Computed values

zinc-blende ZnTe, zinc-site molybdenum; r2SCAN+rVV10 (remark: the spin is unsure); no. of unpaired electrons for defect charge +2 2; no. of unpaired electrons for defect charge +1 3; no. of unpaired electrons for defect charge -1 1; no. of unpaired electrons for defect charge -2 0.0